First-principles data

Q: What does r2SCAN+U and HSE06 give for GaZrMoO6 (P4_2nm)?
A: The ε_s is 115.0.